First-principles data

CdV2O6 (Pm); r2SCAN+rVV10; net magnetization 0.0 μ_B/atom
ScAlTe3 (R3m); hybrid DFT (HSE06); computed min. direct gap 1.54 eV